Computed values

We ran r2SCAN on PbSnSSe (R3m, #160) (-2% biaxial strain in the (0001) plane) and found that its unit-cell edge length a is 4.155 Å, its crystal density is 6.867 g cm⁻³ and its strain component in the direction normal to (0001) is 2.032 %.
When SnGe2 (P-3m1, #164) is calculated with r2SCAN, the unit-cell edge length a is 4.233 Å, the cell length c is 10.38 Å, the crystal density is 5.445 g cm⁻³, the average nearest-neighbor distance is 2.512 Å, the shortest Ge nearest-neighbour distance is 2.460 Å and the longest Ge bond length in the first coordination shell is 2.617 Å.
We ran r2SCAN on Ti4Si3Ge (Cmmm, #65) and found that its unit-cell edge length a is 7.294 Å, its unit-cell parameter b is 8.583 Å, its cell length c is 3.786 Å, its crystal density is 4.881 g cm⁻³ and its average nearest-neighbor distance is 2.619 Å.
When dolomite-type SrMgC2O6 (+1% biaxial strain in the (0001) plane) is calculated with r2SCAN, the unit-cell edge length a is 4.962 Å, the cell length c is 16.26 Å, the crystal density is 3.333 g cm⁻³, the average nearest-neighbor distance is 1.494 Å, the shortest Sr nearest-neighbour distance is 2.571 Å and the longest Sr bond length in the first coordination shell is 2.571 Å.
We ran r2SCAN on Ni2PdS4 (Cmmm) (at 3 GPa) and found that its unit-cell edge length a is 6.592 Å, its unit-cell parameter b is 9.446 Å, its cell length c is 3.402 Å, its crystal density is 5.519 g cm⁻³, its average nearest-neighbor distance is 2.357 Å and its shortest S nearest-neighbour distance is 2.350 Å.
When VMn3Ga2C2 (P3m1, #156) is calculated with r2SCAN, the unit-cell edge length a is 2.908 Å, the cell length c is 12.58 Å, the crystal density is 6.837 g cm⁻³ and the average nearest-neighbor distance is 2.161 Å.
When YAg2 (I4/mmm, #139) is calculated with r2SCAN, the unit-cell edge length a is 3.715 Å, the cell length c is 9.228 Å, the crystal density is 7.945 g cm⁻³ and the average nearest-neighbor distance is 3.016 Å. Experiment gives it a = 3.701, c = 9.201 Å (MoSi2 type).
We ran HSE06 on AcGaF6 (R-3m) (at 12 GPa) and found that its unit-cell edge length a is 6.935 Å, its cell length c is 6.773 Å, its crystal density is 7.252 g cm⁻³, its average nearest-neighbor distance is 1.942 Å, its shortest Ga nearest-neighbour distance is 1.854 Å and its longest Ga bond length in the first coordination shell is 1.854 Å.
We ran r²SCAN+D3(BJ) on Zr3SSe5 (P3m1, #156) (at 2 GPa) and found that its unit-cell edge length a is 3.731 Å, its cell length c is 17.74 Å, its crystal density is 5.439 g cm⁻³, its average nearest-neighbor distance is 2.647 Å, its shortest Zr nearest-neighbour distance is 2.556 Å and its longest Zr bond length in the first coordination shell is 2.686 Å.
When In2SnSe (I-42d) is calculated with r2SCAN, the unit-cell edge length a is 6.379 Å, the cell length c is 13.03 Å, the crystal density is 5.354 g cm⁻³, the average nearest-neighbor distance is 2.778 Å and the average nearest-neighbor distance around Se (CN = 4) is 2.774 Å.
We ran r2SCAN on Ga2Al3O8 (C2/m, #12) (+1% biaxial strain in the (010) plane) and found that its unit-cell edge length a is 9.825 Å, its unit-cell parameter b is 5.676 Å, its cell length c is 4.945 Å, its crystal density is 4.517 g cm⁻³, its average nearest-neighbor distance is 1.861 Å and its shortest Al nearest-neighbour distance is 1.870 Å.
We ran r2SCAN on MgCd3Te4 (P3m1, #156) and found that its unit-cell edge length a is 4.620 Å, its cell length c is 15.11 Å, its crystal density is 5.183 g cm⁻³ and its average nearest-neighbor distance is 2.826 Å.
We ran r2SCAN on Mg2Zn3O5 (I4/mmm, #139) and found that its unit-cell edge length a is 3.005 Å, its cell length c is 21.22 Å, its crystal density is 5.628 g cm⁻³ and its average nearest-neighbor distance is 2.115 Å.
We ran r2SCAN on Ba2LaTaO6 (R-3, #148) and found that its unit-cell edge length a is 6.156 Å, its cell length c is 14.80 Å, its crystal density is 7.079 g cm⁻³, its average nearest-neighbor distance is 2.184 Å, its shortest O nearest-neighbour distance is 2.002 Å and its longest O bond length in the first coordination shell is 2.002 Å.
When CdHg4SeTe4 (R3m) is calculated with r2SCAN, the unit-cell edge length a is 4.597 Å, the cell length c is 56.09 Å, the crystal density is 7.300 g cm⁻³ and the average nearest-neighbor distance is 2.788 Å.
When SrAl2C2 (P-3m1, #164) (+1% biaxial strain in the (0001) plane) is calculated with r2SCAN, the unit-cell edge length a is 3.554 Å, the cell length c is 6.564 Å, the crystal density is 3.830 g cm⁻³, the average nearest-neighbor distance is 2.255 Å, the shortest C nearest-neighbour distance is 2.106 Å and the longest C bond length in the first coordination shell is 2.128 Å.